Computed values

Calculations on rhombohedral Ca-Cu-Zn-Al compound CaCuZnAl (R3m, rhombohedral) with BLYP yield a near-Fermi-level density of states (DOS, window half-width ≈ 0.2 eV) of 0.435 states/eV per atom and an avg. Fermi velocity v_F of 6.530 10⁵ m/s.